Calculated properties

At the evGW@r²SCAN level, Cd2SSe (P63mc, No. 186) (remark: doubtful: differences from other cells or methods may come from unequal k-meshes, smearings or other settings) shows a calculated Eg of 1.80 eV.

According to HSE06, HgMg2O3 (Cmcm, No. 63) has a calculated Eg of 0.00 eV.

At the HSE06 level, MgTi2W (P4/mmm, No. 123) shows a calculated Eg of 0.00 eV.

According to HSE06, CaO4W (I41/a, No. 88) (+3% uniaxial strain along [001]) has a calculated Eg of 5.84 eV.

According to HISS, AlB2 (P6/mmm, No. 191) (+1% uniaxial strain along [0001]) has a calculated Eg of 0.00 eV.

According to LMBJ, Ga2S2Te (Cc) (+3% uniaxial strain along [100], other dimensions held) has a calculated Eg of 2.65 eV.

At the WC level, AlAs2In4Sb3 (Imm2, No. 44) (on the lattice of Ga4AlSb3As2) shows a calculated Eg of 0.69 eV.

According to PBEsol, C2P2TiV3 (P3m1, No. 156) has a calculated Eg of 0.00 eV.

At the LAK level, Ga2Pd3 (I4/mmm, No. 139) shows a calculated Eg of 0.00 eV.

According to optPBE-vdW, NbP2Ta (Pmm2, No. 25) (+1.5% biaxial strain in the (010) plane, other dimensions held) has a calculated Eg of 0.00 eV.

At the rSCAN level, HInS2 (R3m, No. 160) shows a calculated Eg of 2.49 eV.

According to PBEsol, Ag2CaGaGe (I4mm, No. 107) has a calculated Eg of 0.00 eV.